Calculated properties

According to DFT (LDA), orthorhombic WMoRu3Ag3 (Amm2) (keeping the WMoRu3Ir3 lattice) has a density of states within about 0.2 eV of the Fermi level of 0.634 states/eV per atom.
At the DFT-HSE06 level, rhombohedral InGa4PAs4 (R3m) ((0001)-plane biaxial strain: +1.5%, cell clamped out of plane) shows a lowest optical phonon at the zone centre (negative if imaginary) of 41.87 cm⁻¹.